Calculated properties

formula; case; method; remark; A(¹³C) principal value (smallest in magnitude) [MHz]; intermediate-magnitude principal value of the ¹³C hyperfine tensor [MHz]; ¹³C hyperfine tensor eigenvalue with the largest absolute value [MHz]; core polarisation term of the ¹³C isotropic HFCC [MHz]
4H-silicon carbide; Pd_Si defect, 4H polytype, charge +1, spin 1/2, on the hexagonal site of Si, about C3v symmetry, nucleus: C with 4 Si at 1.88 to 1.89 Å, 2.95 Å from the atom with the most spin, mean of 3 alike; hybrid DFT (HSE06); -; 7.33; 7.46; 15.2; -2.54
diamond (carbon); Y_C defect, charge +2, spin 3/2, about C3v symmetry, nucleus: C with 4 C at 1.52 to 1.54 Å, 3.62 Å from the atom with the most spin, mean of 3 alike; hybrid DFT (HSE06); the ground state is unsure; 3.30; 3.45; 5.64; -0.60